DFT results

Crystal, Space group, System, Theory, Remark, Ionization energy [eV]
ordered Mo0.5W0.5S2, No. 12, "2D sheet, 1-layer", DFT-LDA, -, 6.05
CuGaBr4, P2/m, "sheet, 2 layers", r2SCAN meta-GGA, -, 5.32
AgAlTe2, No. 156, "(11-20) surface plane, film thickness 4.4 Å", DFT (PBEsol), -, 5.60
InS, No. 160, "2D sheet, 1-layer", HSE06@PBE, -, 6.90
GeSi5, I-4m2, "(100) surface, 7.8 Å film, hydrogen-capped", HSE06@PBE, -, 5.08
PbSe, No. 63, "2D sheet, 1-layer", DFT (PBEsol), -, 4.53
AlAs, -, "slab model of the (110) surface, ca. 14 Å thick", HSE06 hybrid DFT, -, 5.79
CdCl2-type CoCl2, -, "2D sheet, 2-layer slab", LAK, -, 7.02
GeP, C2/m, "sheet, 1 layer", PBE+D3, -, 5.85
ZrAsBr, No. 156, "2D sheet, 1-layer", DFT-LDA, doubtful, 5.59
Si4Ge2As3P3, -, 2D sheet, HSEsol, doubtful, 5.99
Pb2SnSe2Te, No. 139, "(110) surface plane, film thickness 12.2 Å", r2SCAN meta-GGA, -, 3.85
chalcopyrite CuAlSe2, -, "(110) surface plane, film thickness 10.0 Å", RPBE, -, 5.15
MoSeTe, No. 160, "2D sheet, 4-layer slab", WC, doubtful, 3.50
SnSb2Se2Te2, R3m, "sheet, 2 layers", PBE+D3(BJ), doubtful, 5.00
Ge2BiSbTe5, Cm, "(010) surface, 12.3 Å film", DFT (PBE), -, 4.69
HfTiO4, P21, "(100) surface, 14.8 Å film", DFT (PBE), -, 7.28
alpha-PbO2-type GeO2, No. 60, "(010) surface plane, film thickness 13.5 Å", WC, -, 7.62
Ga2NAs, -, "(11-20) film, about 7 Å thick (on the ordered crystal's own axes)", r²SCAN+rVV10, -, 5.16
zincblende Si0.5Ge0.5, No. 216, "(110) surface plane, 7.9 Å layer with hydrogen surface passivation", vdW-DF-cx, -, 4.61
BN, P-6m2, "sheet, 4 layers", r2SCAN meta-GGA, doubtful, 6.11
chalcopyrite MgSiN2, No. 122, "(110) surface plane, film thickness 11.4 Å", DFT (PBE), -, 5.30
La2GeBr2, No. 166, "2D sheet, 3-layer slab", r²SCAN+D3(BJ), -, 4.88
CsI3, No. 62, "(001) surface plane, film thickness 5.0 Å", HSE06@PBE, -, 6.70